PET-OMat-S (machine-learned potential) predicts that a neutral lanthanum monovacancy in Ca$_{3}$La$_{2}$ (R$\bar{3}$m) (35-atom supercell, Ca-rich conditions) has a formation enthalpy of 1.51 eV.
r2SCAN+D3(BJ) predicts that a freestanding sheet of SbTeBr (P3m1) (3 monolayers) has a mean NN distance of 2.981 Å, a thickness d from the bottommost to the topmost atom of 16.80 Å and an avg. interlayer spacing of 6.644 Å.
optB88-vdW predicts that the (100) facet of ScAuAg (P4/nmm) (5.3 Å thick layer) (remark: doubtful: it includes the strain energy of another functional's geometry) has a surface energy σ of 1.69 J/m².
r²SCAN predicts that the (101) facet of MnCo$_{5}$Ga$_{4}$ (P4/mmm) (11.1 Å thick layer) (remark: doubtful) has a density of states within about 0.2 eV of the Fermi energy of 0.392 states/eV per atom, a spin polarisation of the electronic states near the Fermi level of 6.01 % and a largest local spin magnetic moment μ$_{spin}$ of 3.769 μB.
MACE-MPA-0 (machine-learned potential) predicts that MgCd$_{2}$Hg$_{2}$O$_{5}$ (C2/m) has a θ$_{D}$ from elastic constants of 261.7 K.
LDA gives Nb2CN (Cmc21) (remark: doubtful: it includes the strain energy of another functional's geometry) a formation energy of -0.92 eV per atom.
HSE gives the (001) surface of HfTiSi2O8 (Immm) (9.6 Å film) a computed direct gap E$_{g}$,dir of 2.476 eV.
r²SCAN predicts that a (100)-oriented film of Hf$_{2}$TaSi$_{2}$ (approximately 14 Å thick, indexed in the unit cell of the ordered structure) has a vacuum work function of 3.99 eV.
GGA-PBEsol gives substitutional iodine on the tellurium site in GaSiTe$_{4}$ (I$\bar{4}$) (1 of 20 replaced) a substitution energy of -0.53 eV.
GGA-PBEsol predicts that the (100) facet of Rh$_{4}$Co (C2/m) (11.4 Å thick layer) has a magnetization M of 0.42 μB/atom.
HISS predicts that substitutional iron on the aluminum site in Y$_{3}$AlO (R$\bar{3}$m) (1 of 7 replaced) has a density of states within about 0.4 eV of the Fermi energy of 0.476 states/eV per atom, a spin polarisation of the electronic states near the Fermi level of -2.98 % and a largest local spin magnetic moment μ$_{spin}$ of 3.252 μB.
GGA-PBEsol predicts that the (100) facet of MgZrTiO$_{5}$ (C2/m) (10.0 Å thick layer) has a valence band maximum below the vacuum level of 7.23 eV.
LDA gives Ag2CuGa2 (I4mm) a density of states within about 0.4 eV of the Fermi energy of 0.308 states/eV per atom.
r²SCAN predicts that La$_{3}$B$_{2}$N$_{4}$ (Immm) has a density of states within about 0.2 eV of the Fermi energy of 0.116 states/eV per atom.
SCAN+rVV10 gives Rb3TaSe2Po2 (Fmm2) an electron band mass of 0.93 mₑ.
r²SCAN predicts that the (0001) facet of Au$_{3}$Sn$_{3}$Bi (R$\bar{3}$) (12.1 Å thick layer) has a mean NN distance of 2.812 Å, a film thickness (nucleus to nucleus) of 9.537 Å and a closest atom–atom distance of 2.748 Å.
r2SCAN+D4 gives the (100) facet of ordered InAs$_{0.2}$Sb$_{0.8}$ (I$\bar{4}$) (5.1 Å thick layer) a surface energy σ of 0.81 J/m².
r²SCAN gives a neutral tungsten-on-vanadium antisite in VW$_{4}$CN$_{4}$ (P3m1) (40-atom host supercell) (remark: doubtful: the cells may differ in a second way, such as a distortion that only some of them made, so their differences needn't come from the stated change) a density of states within about 0.4 eV of the Fermi energy of 0.385 states/eV per atom.
HSE predicts that Ba4Bi2S (C2/m) has a formation energy of -1.36 eV per atom.
GGA-PBEsol predicts that substitutional tellurium on the bromine site in a sheet of NbS$_{2}$Br$_{2}$ (1 of 12 replaced) has an electron affinity (EA) of 5.06 eV.
r²SCAN predicts that the (010) facet of Zn$_{3}$STe$_{2}$ (Imm2) (12.4 Å thick layer) has an electron affinity (EA) of 3.53 eV.
r²SCAN gives Cs2MnBr6 (Fm-3m) a V/N of 34.5 Å^3/atom.
HSE06+SOC gives a neutral bromine monovacancy (next to 1 Cd and 2 V) in a sheet of V$_{2}$CdBr$_{6}$ (27-atom host supercell) (remark: not the ground state; doubtful) an electron affinity (EA) of 5.95 eV.
GGA-PBEsol gives NbPd$_{2}$Al$_{3}$ (P4/mmm) a formation energy of -0.70 eV per atom.